amorphous SiO2 film surface with an areal OH density of 4.1/nm², reaction O-[C8H11O2Si]* + MoCl5 → O-MoCl4* + [C8H11O2Si]Cl at a full inhibitor layer of trimethoxy(phenyl)silane (bound by SiPh(OMe)3 + H* → SiC8H11O2* + CH4O; 2.1 per nm²), less one molecule per cell,, 1.45 nm² cell by optB88-vdW//r2SCAN+rVV10 (remark: not checked against measurements; one patch of a glass that a learned potential made; the reference layer relaxed to a lower form; the slab has a lower form) -> TS energy relative to separated reactants 1.08 eV, activation barrier from the adsorbed state 2.42 eV, ΔE_rxn (separated reactants → adsorbed products) -0.12 eV, reaction energy from the separated reactants to the separated products 0.52 eV